{"formula": "(C4H5O2N3)(NH3)", "sg": "P1, No. 1", "xc": "r²SCAN+D4", "density [g/cm³]": 1.56}
{"formula": "YGa", "sg": "Cmcm", "xc": "r2SCAN meta-GGA", "density [g/cm³]": 5.51, "cohesive energy [eV/atom]": 4.24, "states at Fermi level [per eV per atom]": 0.533}
{"formula": "RbGeCl3", "sg": "P21/m, No. 11", "xc": "r2SCAN meta-GGA", "density [g/cm³]": 2.81, "energy above competing phases [meV/atom]": -47, "cohesive energy [eV/atom]": 3.22}
{"formula": "Lu3ScPb2Te2", "sg": "R3m, No. 160", "xc": "r2SCAN meta-GGA", "density [g/cm³]": 9.10, "energy above competing phases [meV/atom]": 25, "cohesive energy [eV/atom]": 4.37, "states at Fermi level [per eV per atom]": 0.16}
{"formula": "Fe2O3", "sg": "Pna21", "xc": "r²SCAN+U", "density [g/cm³]": 4.97, "energy above competing phases [meV/atom]": 34, "measured": "Fe2O3 (haematite, R-3c): density 5.2 g/cm³"}
{"formula": "WI5Br", "sg": "C2/m, No. 12", "xc": "rev-vdW-DF2", "density [g/cm³]": 6.10, "energy above competing phases [meV/atom]": 5, "states at Fermi level [per eV per atom]": 0.11}
{"formula": "half-Heusler LiMgAs", "xc": "r²SCAN+rVV10", "density [g/cm³]": 3.03, "energy above competing phases [meV/atom]": -90, "cohesive energy [eV/atom]": 3.05}
{"formula": "Y8C6I9", "sg": "C2/m, No. 12", "xc": "r²SCAN+rVV10", "density [g/cm³]": 5.24, "energy above competing phases [meV/atom]": 14, "cohesive energy [eV/atom]": 5.24, "states at Fermi level [per eV per atom]": 0.16}